Crystal  Space group  Theory  Remark  Result
(21-2)-oriented Cu13Ag7 surface  P1, no. 1  DFT (r2SCAN)  -  E_surf 1.20 J m-2
rhombohedral KSmS2(0001) on top of orthorhombic CaBr2(010)  -  r2SCAN+rVV10  -  interfacial work of separation 0.0927 J m-2; shortest interatomic distance across the interface 3.29 angstrom; interface dipole Δ -0.394 eV
bilayer with Ca(OH)2 on top of MoSTe  -  r2SCAN+rVV10 with HSE06 band edges  -  CBO (Ca(OH)2 − MoSTe) 2.20 eV
bilayer with W0.5Mo0.5Se2 on top of HfS2  -  r2SCAN+rVV10  -  E_bind 15.6 meV/Å^2; d_interlayer 3.43 angstrom; interface dipole Δ -0.0499 eV
cubic TiC(100) deposited on tetragonal CdZnTe2(112) [zincblende (110)]  -  r2SCAN+rVV10 with HSE06 band edges  this method failed a lab check: a barrier's change between two metals on one substrate  ΦBn 1.31 eV; ΦBp 0.216 eV
InP–Ga0.1875In0.8125P heterointerface, pseudomorphic on In0.6875Ga0.3125As(001)  -  HSE06 with spin–orbit coupling  -  CBO (Ga0.1875In0.8125P − InP) 0.0448 eV; VBO (InP − Ga0.1875In0.8125P) -0.0845 eV; calculated bandgap of InP 1.27 eV; calculated bandgap of Ga0.1875In0.8125P 1.23 eV
orthorhombic InVO4(010)/rhombohedral YOF(01-12) interface, lattice match 2  -  r2SCAN+rVV10 with HSE06 band edges  -  VBO (InVO4 − YOF) -0.910 eV; CBO (InVO4 − YOF) -2.92 eV
cubic YB12(100) deposited on perovskite YScO3(100)  -  r2SCAN+rVV10 with HSE06 band edges  this method failed a lab check: a barrier's change between two metals on one substrate  ΦBn 2.36 eV; ΦBp 3.95 eV